unsupported 8-cation-layer ZrO₂ (112) slab cleaved from the tetragonal P42/nmc phase, Miller indices referred to a 3.6 × 3.6 × 5.2 Å cell, 4 H₂O adsorbed per 37 Å² surface cell on each side | LDA on r2SCAN+rVV10 geometries (remark: the same calculation in r2SCAN+rVV10 missed its lab check; the bare film is only metastable; it may have no barrier to the lower form; only metastable) | energy change from the bare film (per H2O taken up, negative if favorable) -1.687 eV
a free-standing (101) film of 5 cation layers cut from tetragonal (P42/nmc) Hf0.5Zr0.5O2, indexed on a 3.6 × 3.6 × 5.2 Å cell, Hf and Zr in alternate planes, with 2 × (O replaced by NH) on each face per 45 Å² cell | r2SCAN+rVV10 (remark: not checked against measurements; the bare film is only metastable) | energy change from the bare film (per O replaced by NH, taking up NH3 and giving off H2O, negative if favorable) 0.991 eV
free-standing (100) slab of antipolar orthorhombic (Pbca) HfO₂ with 6 cation layers, Miller indices referred to a 10.0 × 5.2 × 5.0 Å cell, 2 HF adsorbed per 26 Å² surface cell on each side | PBEsol on r2SCAN+rVV10 geometries (remark: not checked against measurements; the bare film is only metastable) | energy change from the bare film (per HF taken up, negative if favorable) -2.280 eV